DFT results

A neutral missing Cu atom in CuAu5 [P-62m] (Cu-rich environment, 36 atoms per supercell) was studied in MACE-MPA-0 (machine-learned potential), where its energy of formation equals 0.49 eV.

ordered Mg0.5Cd0.5O [Pmmn] was studied in GW (G0W0@r2SCAN), where its theoretical maximum gap around the Fermi energy equals 2.583 eV and its theoretical HOMO-LUMO energy gap ΔEHL equals 2.583 eV.